First-principles data

Calculations on monoclinic Ba2N2F in #15 (+2% biaxial strain parallel to (001)) with r2SCAN yield a density of states N(E) averaged over approximately EF ± 0.2 eV of 0.364 states/eV per atom, an energy relative to the unstrained structure of 2.853 meV atom⁻¹ and a mean in-plane stress σ∥ (positive = tensile) of 1.030 GPa.

With PBEsol, we obtain for orthorhombic Ca2SiGeO6 in #26 a bulk modulus K of 64 GPa.

Calculations on orthorhombic SrO2 in #63 with PBEsol yield a lowest zone-centre optic mode frequency (negative when imaginary) of 100.6 cm^-1, a relative permittivity εr (electronic contribution, averaged over directions) of 2.865 and a long-wavelength refractive index n∞ averaged over polarisation directions of 1.693.

Calculations on rhombohedral SrBi2HfO6 in #146 with PBEsol yield an electron effective mass m* of 0.90 m_0.

With Stillinger-Weber (force field), we obtain for monoclinic Cd3Zn2STe4 in #8 (-3.6% biaxial strain parallel to (010)) (remark: without LO-TO splitting) a highest-frequency Γ mode without LO–TO splitting of 415 cm^-1.

Calculations on A15 Nb3Pt in #223 with SCAN+rVV10 yield a theoretical energy band gap of 0.0 eV. As measured, Nb3Pt (Pm-3n) has a band gap of 0 eV (A15, a metal, no gap).

Calculations on rhombohedral CdHg3ZnS5 in #160 with AM05 yield an average volume per atom of 24 Å³ per atom.

With r2SCAN, we obtain for tetragonal Ba2Fe2OSe2F2 in #139 (remark: without LO-TO splitting) a highest-frequency Γ mode without LO–TO splitting of 374 cm^-1.

Calculations on tetragonal Ti6CoCuRh4 in #139 with PBEsol+DMFT yield a largest long-lived d-shell local moment in the paramagnetic state of 0.683 μ_B, a maximum short-time (τ = 0) d-shell moment of 1.625 μ_B and a m*/m_band of 1.407.

Calculations on monoclinic PbZn3TeSe2S in #6 with HSE06 yield a ρ of 5.650 g/cc, an avg. NN distance rNN of 2.496 Å, a cell parameter a of 6.117 Å, a lattice parameter b of 4.142 Å, a length of lattice vector c of 8.429 Å and a lattice parameter β (conventional cell) of 97.25 deg.

With HSEsol, we obtain for tetragonal TaPt2Ag in #139 a lowest zone-centre optic mode frequency (negative when imaginary) of 121.5 cm^-1.

Calculations on Na2N2Cl in C2/m with vdW-DF3-opt2 yield an average volume per atom of 17 Å³ per atom.

Calculations on orthorhombic SnSi5 in #44 (-3% uniaxial strain parallel to [001]) with r2SCAN yield an average volume per atom of 22 Å³ per atom.

Calculations on rhombohedral Pb2Ge2STe3 in #160 with PBEsol yield an electron effective mass m* of 0.15 m_0.

With rVV10, we obtain for trigonal ZrSn3S3Se5 in #156 a second-order elastic constant C33 of 34.85 GPa, a second-order elastic constant C44 of 8.87 GPa, a Poisson's ratio (Hill) of 0.272 and a harmonic mean of the directional hole effective masses of 1.018 m_0.

Calculations on orthorhombic Li3Zr3PdPt2Ga3 in #44 with BLYP yield an average volume per atom of 17 Å³ per atom.

Calculations on KLiSO4 in F-43m with HSE06+BSE yield a binding energy Eb of the lowest-energy direct exciton of 1.487 eV and a n(589 nm) with excitonic effects of 1.529. In the lab, KLiSO4 (hexagonal, P63) shows a refractive index of 1.4765 (at 486.1 nm, in the basal plane).

Calculations on orthorhombic Mo2CSi in #44 with PBEsol yield a Hill-averaged shear modulus GH of 134.2 GPa, a Hill Young's modulus EH of 348.9 GPa, a Poisson's ratio (Hill) of 0.300, a polycrystalline longitudinal sound velocity of 7.582 km/s, an isotropic aggregate VS of 4.051 km/s and a Debye temperature ΘD from the average sound velocity of 592.1 K.

With PBEsol+SOC, we obtain for Hf3VP4 in P3m1 a density of states N(E) averaged over approximately EF ± 0.2 eV of 0.568 states/eV per atom, a maximum atom-resolved spin moment of 0.542 μ_B and a maximum on-site orbital magnetic moment (absolute value) of 0.028 μ_B.

With PBEsol, we obtain for monoclinic ordered Sn0.25Si0.625Ge0.125 in #6 a bulk modulus K of 71 GPa.

With HSE06+D3(BJ), we obtain for monoclinic PoSe2 in #12 a theoretical energy band gap of 0.9 eV.

With PBEsol, we obtain for cubic V3Ru in #223 (remark: without LO-TO splitting) a highest-frequency Γ mode without LO–TO splitting of 348 cm^-1.

Calculations on YCuP2 in I-4m2 with SOGGA11 yield an in-plane ρ0 × λ (⊥ c) of 29.63 10⁻¹⁶ Ω m² and a (ρλ)_c of 41.55 10⁻¹⁶ Ω m².

With vdW-DF3-opt1, we obtain for cubic ZrAl3 (pressure: 12 GPa) (remark: without LO-TO splitting) a highest-frequency Γ mode without LO–TO splitting of 378 cm^-1.